Calculated properties

CaIrO3-type magnesium metagermanate, Ga substitutional on Ge / r2SCAN, against HSE06's band edges / energy of the defect's acceptor level (E_VBM = 0): 1.37 eV / distance of the deepest charge transition level from the closer band edge: 1.37 eV
Sr2Bi2Se5 [P-3m1], interstitial O / r2SCAN+rVV10, against HSE06's band edges / energy of the defect's acceptor level (E_VBM = 0): 0.61 eV / distance of the deepest charge transition level from the closer band edge: 0.61 eV
gallium aluminum oxide (GaAl7O12) [R-3], Mg substitutional on Ga / r2SCAN, against HSE06's band edges / energy of the defect's acceptor level (E_VBM = 0): 1.52 eV / distance of the deepest charge transition level from the closer band edge: 1.52 eV
zinc tungsten oxide (Zn2WO4) [C2/c], Nb substitutional on W / a hydrogen-like model (on r2SCAN's band mass) (remark: a hydrogen-like estimate) / energy of the defect's acceptor level (E_VBM = 0): 0.02 eV / distance of the deepest charge transition level from the closer band edge: 0.02 eV
molybdenum sulfide selenide (MoSeS) [P-3m1], Sb substitutional on Se / a hydrogen-like model (on r2SCAN+rVV10's band mass) (remark: a hydrogen-like estimate) / energy of the defect's acceptor level (E_VBM = 0): 0.10 eV / distance of the deepest charge transition level from the closer band edge: 0.10 eV
Ca3Si2P4 [P21/c], Na substitutional on Ca / a hydrogen-like model (on r2SCAN's band mass) (remark: a hydrogen-like estimate) / energy of the defect's acceptor level (E_VBM = 0): 0.05 eV / distance of the deepest charge transition level from the closer band edge: 0.05 eV
wurtzite aluminum nitride, Zn substitutional on Al / r2SCAN, against HSE06's band edges / energy of the defect's acceptor level (E_VBM = 0): 1.30 eV / distance of the deepest charge transition level from the closer band edge: 1.30 eV
trigonal GST-147, interstitial N atom / a hydrogen-like model (on r2SCAN+rVV10's band mass) (remark: a hydrogen-like estimate) / energy of the defect's acceptor level (E_VBM = 0): 0.00 eV
zinc-blende InP [F-43m], Mn on In's site / r2SCAN, against HSE06's band edges / energy of the defect's acceptor level (E_VBM = 0): 0.25 eV / distance of the deepest charge transition level from the closer band edge: 0.25 eV
Zn2Sn2Sb3As [C2], Ag substitutional on Zn / a hydrogen-like model (on r2SCAN+rVV10's band mass) (remark: a hydrogen-like estimate) / energy of the defect's acceptor level (E_VBM = 0): 0.02 eV / distance of the deepest charge transition level from the closer band edge: 0.02 eV
Cd4Se3S [Pmn21], Cu substitutional on Cd / r2SCAN+rVV10, against HSE06's band edges / energy of the defect's acceptor level (E_VBM = 0): 1.13 eV / distance of the deepest charge transition level from the closer band edge: 0.59 eV / defect PL peak position: 0.39 eV / defect capture barrier E_b (classical): 0.19 eV
zinc-blende GeSi, Tl substitutional on Si / r2SCAN, against HSE06's band edges / energy of the defect's acceptor level (E_VBM = 0): 0.21 eV / distance of the deepest charge transition level from the closer band edge: 0.21 eV
CuAu-ordered InGaSb2 [P-4m2], Ni on Ga's site / r2SCAN+rVV10, against HSE06's band edges / energy of the defect's acceptor level (E_VBM = 0): 0.06 eV / distance of the deepest charge transition level from the closer band edge: 0.06 eV
silica (SiO2) [Ibam], Ga substitutional on Si / r2SCAN, against HSE06's band edges / energy of the defect's acceptor level (E_VBM = 0): 2.54 eV / distance of the deepest charge transition level from the closer band edge: 2.54 eV / defect PL peak position: 3.65 eV / defect capture barrier E_b (classical): 2.31 eV
2H-WSe2 [P63/mmc], V on W's site / r2SCAN+rVV10, against HSE06's band edges / energy of the defect's acceptor level (E_VBM = 0): 0.30 eV / distance of the deepest charge transition level from the closer band edge: 0.30 eV
Zn2Si2SbAs3 [C2], Al on Si's site / a hydrogen-like model (on r2SCAN's band mass) (remark: a hydrogen-like estimate) / energy of the defect's acceptor level (E_VBM = 0): 0.02 eV / distance of the deepest charge transition level from the closer band edge: 0.02 eV